At the PBE0@PBE level, monoclinic NbCl2Br2 (Cm) shows a calculated smallest valence-to-conduction band gap at the same k-point of 2.523 eV.
At the PBE level, monoclinic titanium orthosilicate (TiSiO4) (P2) (-1.5% uniaxial strain along [001]) shows a calculated smallest valence-to-conduction band gap at the same k-point of 4.049 eV.
At the HSE06@PBE level, 3R-moly disulfide (+0.75% shear strain between [0001] and [11-20]) shows a calculated smallest valence-to-conduction band gap at the same k-point of 2.275 eV.
At the LDA level, trigonal Li5NaP2 (P3m1) (+2% biaxial strain in the (0001) plane) shows a calculated smallest valence-to-conduction band gap at the same k-point of 1.702 eV.